Computed values

Within RPBE//rev-vdW-DF2, the Si2Cl6* → SiCl2SiCl3* + Cl* step on a NiSi(111) slab with Ni/Si termination and 1.9 Me-amd per nm² already adsorbed (1.54 nm² cell, Me-amd: N,N'-dimethylacetamidinate) (remark: the search may have missed a lower arrangement of the layer; the clean surface's cell may differ in width) is found to have a ΔETS relative to the clean surface (gas-phase reference for both) of 0.22 eV.
An O atom (neighbours Ga at 1.82 Å (which has 4 O), Ga at 1.86 Å (4 O), Zn at 1.91 Å (3 O); 3.62 Å from the defect) at an O vacancy (charge 0; the missing O was bonded to 2 Ga and 1 Zn; nearest metals Ga at 0.9 Å, Ga at 2.0 Å, Zn at 2.2 Å, Zn at 2.9 Å and Ga at 3.2 Å) in amorphous InGaZnO_x (In/Ga/Zn molar ratio 2/3/1) (smeared by 1 eV, energy axis anchored to the peak position measured for ZnO) was studied in r2SCAN with a full core hole (remark: such values missed their lab check; a learned potential made the glass; includes a lasting rearrangement of the glass), where its oxygen K-edge photoabsorption onset (defined by σ reaching 0.25 Mb) equals 533.07 eV, its normalized first moment of the O K-edge XAS spectrum over 528–548 eV equals 538.71 eV and its O K-edge absorption peak energy (single peak) equals 535.6 eV.
a substrate-free Hf0.5Zr0.5O2 film 6 cation layers thick, cut parallel to the (-111) plane of the monoclinic P21/c crystal (Hf and Zr in alternate planes, with 2 H2O taken up on each face, doped with 1 Sr for Hf and 1 O vacancy per 44 Å² cell, dopants in the outermost cation layer at the face with the higher vacuum level before doping) was studied in r2SCAN+rVV10 (remark: not checked against measurements), where its average effective coordination number (ECN) of strontium atoms equals 5.3, its average bond length around strontium equals 2.524 Å, its mean net atomic charge of Sr from Bader analysis equals 1.66 e, its shortest Sr–vacancy distance d(Sr–V_O) equals 1.33 Å and its average change in host bond vectors far from the dopant sites equals 0.01 Å.
The reaction O-Hf(C5H5)(NMe2)2* + H2O → O-Hf(C5H5)(NMe2)(OH)* + HNMe2 (co-reactant's ligand exchange; following O-H* + HfCp(NMe2)3 → O-Hf(C5H5)(NMe2)2* + HNMe2; the grafted Hf is bonded to two O and one OH of the surface) on hydroxylated monoclinic HfO2(001) with 7.6 bridging OH/nm² (1.06 nm² surface cell) was studied in RPBE//r2SCAN+rVV10 (remark: r2SCAN+rVV10 missed its lab check on barriers; a higher saddle may lie on the way; the barrier may be largely the molecule's release from another site; the path ends above the lowest product, and the step's own rise may be far lower), where its effective energy barrier including the desorption step (largest climb from any state to any later state) equals 0.93 eV.